Simulation summary

hybrid DFT (HSE06) predicts that a F–Zn defect pair (F<sub>i</sub>–Zn<sub>Si</sub>) in diamond cubic elemental silicon (charge +1, spin 1, about Cs symmetry, nucleus: Si with 3 Si at 2.32 to 2.34 Å and 1 Zn at 2.44 Å, with the most spin) (remark: the ground state is unsure; not fully relaxed; sensitive to the k-mesh; the isotropic part lacks core polarization) has a smallest-magnitude principal value of the ²⁹Si hyperfine tensor of -5.19 MHz, a ²⁹Si A-tensor principal component of second-largest magnitude of -6.45 MHz and a silicon-29 hyperfine interaction along the principal axis of strongest coupling of -58.8 MHz.